{"compound": "reaction Rh(acac)(cod)* → Rh(cod)* + acac* on Rh(111) precovered with 5.1 O per nm²", "system": "1.57 nm² cell, acac: acetylacetonate, cod: 1,5-cyclooctadiene", "method": "harmonic transition-state theory on RPBE//rev-vdW-DF2", "remark": "DFT didn't follow the whole path; may be too fast, as any rise to the separated fragments isn't counted; the reactant is unbound in this method, so this means little", "log10(k1/s⁻¹), forward step, T = 200 °C": 13.0, "log10(k1/s⁻¹), forward step, T = 300 °C": 13.1, "log10(k1/s⁻¹), forward step, T = 400 °C": 13.1}
{"compound": "surface step Ru(acac)3* → Ru(acac)2* + acac* on a slab of Ru(10-15) carrying 4.1 preadsorbed CH3 per nm²", "system": "1.69 nm² cell, acac: acetylacetonate", "method": "harmonic transition-state theory on optB88-vdW//rev-vdW-DF2", "remark": "the same calculation in rev-vdW-DF2 missed its lab check on clean surfaces' barriers; may be too fast, as any rise to the separated fragments isn't counted", "log10(k1/s⁻¹), forward step, T = 200 °C": 9.6, "log10(k1/s⁻¹), forward step, T = 300 °C": 10.0, "log10(k1/s⁻¹), forward step, T = 400 °C": 10.3}
{"compound": "Al(Me-amd)(C2H5)(ads) → Al(C2H5)(ads) + Me-amd(ads) on Al-terminated NiAl(100)", "system": "Me-amd: N,N'-dimethylacetamidinate", "method": "harmonic transition-state theory on r2SCAN+rVV10//rev-vdW-DF2", "remark": "the same calculation in rev-vdW-DF2 missed its lab check on barriers", "log10(k1/s⁻¹), forward step, T = 200 °C": 4.1, "log10(k1/s⁻¹), forward step, T = 300 °C": 5.8, "log10(k1/s⁻¹), forward step, T = 400 °C": 7.1, "log10 of the reverse reaction rate per site in s⁻¹ at unit coverages and 300 °C": 4.7}
{"compound": "loss of one H atom from adsorbed HCHO to the Mo(110) surface, leaving HCO* and H*, at a CH2CHCH2 precoverage of 2.7 per nm²", "system": "1.12 nm² cell", "method": "harmonic transition-state theory on optB88-vdW//rev-vdW-DF2", "remark": "the same calculation in rev-vdW-DF2 missed its lab check on clean surfaces' barriers", "log10(k1/s⁻¹), forward step, T = 200 °C": 8.8, "log10(k1/s⁻¹), forward step, T = 300 °C": 9.6, "log10(k1/s⁻¹), forward step, T = 400 °C": 10.1, "log10 of the reverse reaction rate per site in s⁻¹ at unit coverages and 300 °C": 3.4}
{"compound": "the reaction cyclo[C(CH3)CH(O)CHCCH]* → cyclo[C(CH3)CCCHCH(O)]* + H* on Ir(100)", "method": "harmonic transition-state theory on rev-vdW-DF2", "remark": "this method missed its lab check on barriers", "log10(k1/s⁻¹), forward step, T = 200 °C": 9.2, "log10(k1/s⁻¹), forward step, T = 300 °C": 9.9, "log10(k1/s⁻¹), forward step, T = 400 °C": 10.4, "log10 of the reverse reaction rate per site in s⁻¹ at unit coverages and 300 °C": 8.1}
{"compound": "the reaction AlH2(Cp)* → AlH2* + (Cp)* on Al-terminated Ni2Al3(10-11)", "method": "harmonic transition-state theory on rev-vdW-DF2", "remark": "this method missed its lab check on barriers; an adsorbate's ring lies on the surface, and has nearly left its metal; an earlier saddle may be higher; no saddle was found on the path", "log10(k1/s⁻¹), forward step, T = 200 °C": 12.2, "log10(k1/s⁻¹), forward step, T = 300 °C": 12.7, "log10(k1/s⁻¹), forward step, T = 400 °C": 13.1}
{"compound": "dissociation step *Hf(HF)(NH)F3 → *Hf(NH)F3 + *HF on the (100) facet of HfN terminated by both Hf and N", "method": "harmonic transition-state theory on RPBE//rev-vdW-DF2", "remark": "freeing the products takes more than this barrier; a reactant or product has no intact minimum", "log10(k1/s⁻¹), forward step, T = 200 °C": 10.5, "log10(k1/s⁻¹), forward step, T = 300 °C": 10.9, "log10(k1/s⁻¹), forward step, T = 400 °C": 11.2}
{"compound": "the reaction Ti(N(CH3)2)3* → Ti(N(CH3)2)2* + N(CH3)2* on Si/Ti-terminated C54-TiSi2(131) (axes a < b < c)", "method": "harmonic transition-state theory on rev-vdW-DF2", "remark": "this method missed its lab check on barriers", "log10(k1/s⁻¹), forward step, T = 200 °C": 0.9, "log10(k1/s⁻¹), forward step, T = 300 °C": 3.0, "log10(k1/s⁻¹), forward step, T = 400 °C": 4.4, "log10 of the reverse reaction rate per site in s⁻¹ at unit coverages and 300 °C": -0.5}
{"compound": "the reaction SiH3Cl* → SiH3* + Cl* on Si-terminated tetragonal MoSi2(112) precovered with 5.6 I per nm²", "system": "1.24 nm² cell", "method": "harmonic transition-state theory on optB88-vdW//rev-vdW-DF2", "remark": "the same calculation in rev-vdW-DF2 missed its lab check on clean surfaces' barriers; the surface itself rearranges; the barrier may be too high, as the path starts above the reactants' lowest state; the layer rearranges into a higher form than its reference, and a lower one may exist; the search may have missed a lower arrangement of the layer", "log10(k1/s⁻¹), forward step, T = 200 °C": -5.1, "log10(k1/s⁻¹), forward step, T = 300 °C": -2.3, "log10(k1/s⁻¹), forward step, T = 400 °C": -0.3, "log10 of the reverse reaction rate per site in s⁻¹ at unit coverages and 300 °C": 2.7}